Simulation summary

Mo3Se4 [R-3], relaxed using the r2SCAN functional by HSE06 (remark: this method found a gap on its coarse mesh, which may be false) → G/A (ballistic) across (0001) 0.0470 ×10¹⁵ S/m², G/A (ballistic) across (10-10) 0.0665 ×10¹⁵ S/m², G/A (ballistic) across (11-20) 0.0656 ×10¹⁵ S/m², G/A (ballistic) across (10-11) 0.0563 ×10¹⁵ S/m²
gaseous CF3CF=CH2, name: 2,3,3,3-tetrafluoropropene by binary-encounter-Bethe (BEB) theory on Hartree-Fock orbitals with an ωB97M-V threshold (remark: not checked against measurements) → total electron ionization cross section at 100 eV 8.61 Å², total electron ionization cross section at 200 eV 7.86 Å², total electron ionization cross section at 500 eV 5.17 Å², total electron ionization cross section at 1000 eV 3.29 Å²
InP:C (F-43m, N_C = 6.1×10²⁰ cm⁻³, 3.12% of P sites), neutral dopants in a periodic supercell, lattice constants fixed at the undoped r2SCAN+rVV10 values, without SOC by TASK on r2SCAN geometries (remark: not checked against measurements) → E_VBM − EF of the pure host at equal hole concentration with a homogeneous compensating background charge 0.182 eV
gaseous TiCl4(AsH3)⁺, doublet, cation of: (arsine)tetrachlorotitanium by ωB97X-D3(BJ) → highest Hirshfeld spin population among the chlorine atoms 0.10, Hirshfeld spin population on the arsine ligand 0.70
hydrogen-passivated (2×1) reconstruction of the silicon (001) surface, outside the reaction site, reaction SiHCl3(g) → SiHCl2* + Cl* (dissociative adsorption; SiHCl2 goes to the Ge atom and Cl to the Si atom) at neighbouring atoms of two dimers in one row (bare Si and bare Ge), in-plane supercell area 2.36 nm² by transition-state theory on rev-vdW-DF2//r2SCAN+rVV10 (remark: r2SCAN+rVV10 missed its lab check on barriers) → base-10 logarithm of the rate constant (s⁻¹) at 800 °C, with the adsorbed state as the initial state 11.6, base-10 logarithm of the rate constant (s⁻¹) at 1000 °C, with the adsorbed state as the initial state 11.6
SiO2 on relaxed Si0.5Ge0.5(001), O atom (bonded to 2 Si at 1.63 to 1.67 Å with an angle of 117°; 3.1 Å from the defect's centre; 0.4 Å into the amorphous SiO2 from the interface) at a Ge dangling bond (backed by two Si and one Ge) (charge +1; 1.7 Å into the Si0.5Ge0.5 from the interface) in a stack by r2SCAN ΔSCF on HSE06 geometries (remark: atoms' shifts narrowly missed their lab check; one small model of the interface; the alloy is an ordered stand-in; a final state kept from drawing electrons into an empty level) → O 1s binding energy shift relative to the average inside the defect-free amorphous SiO2 -0.89 eV
reaction Mo((CH3)3CN)2(N(CH3)2)2(g) + 2 SiH3N(CH3)2(g) → MoSi2(s) + 2 CH3C(CH2)CH3(g) + 4 CH3NCH2(g) + 6 H2(g) + N2(g) by ωB97M-V with measured sublimation enthalpies and rev-vdW-DF2's formation energy of the solid (remark: this method missed its lab check) → ΔH_298K for the reaction 2.80 eV
non-crystalline In–Ga–Zn oxide with [In]:[Ga]:[Zn] = 2:1:2, Zn atom (with a share of the trapped electrons; neighbours O at 1.94, 1.99 and 2.17 Å; nearest metal In at 2.54 Å; 3.84 Å from the defect) at interstitial H (charge -1; as a hydroxyl; nearest metals Zn at 2.4 Å, In at 2.5 Å, Zn at 2.7 Å, Zn at 2.7 Å and In at 2.9 Å) by r²SCAN (remark: not checked against measurements; a learned potential made the glass; metals trap two of the electrons, and in HSE06 such forms are almost never as stable as charge +1; includes a lasting rearrangement of the glass; without the cell's charged background, about 0.2 eV higher per unit of positive charge; with the core hole its sign may differ) → Zn 1s binding energy shift in the initial-state approximation, relative to the Zn mean in the pristine film 0.58 eV, initial-state chemical shift of the Zn 1s XPS binding energy from the same atom's defect-free value 0.56 eV